Calculated properties

Q: What does r2SCAN+rVV10 on rescaled rev-vdW-DF2 geometries give for H in place of one Ru atom in the top plane of the Ru(10-10) surface (H sits at the side of the vacancy, whose formation is included) (remark: the same calculation in rev-vdW-DF2 missed its lab check on pure metals; metastable, as the impurity lies lower away from the site)?
A: The substitution energy E_sub, H on Ru site, μ_H = ½ μ(H2, gas), μ_Ru = μ(bulk Ru) is 0.55 eV and the ΔE_seg (this site minus the equivalent site at 4.6 Å depth) is -2.00 eV.

Task: estimate the PBEsol on r2SCAN geometries result for In at an Ti site in a-Ru50Ti50 (mean over sites) (remark: not checked against measurements; a learned potential made the glass; only 1 site gave a value).
Answer: substitution energy relative to bulk In and bulk Ti 1.02 eV